Computed values

KMgAs [#129]
functional: the study of doping limits (r2SCAN, against HSE06's band edges)
n-type doping limit below the conduction-band bottom: -0.42 eV
p-type doping limit above the valence-band top: -0.49 eV
lower doping limit: -0.49 eV

orthorhombic calcium zirconate [#62]
functional: the study of doping limits (r2SCAN, against HSE06's band edges)
n-type doping limit below the conduction-band bottom: 0.23 eV
p-type doping limit above the valence-band top: 1.75 eV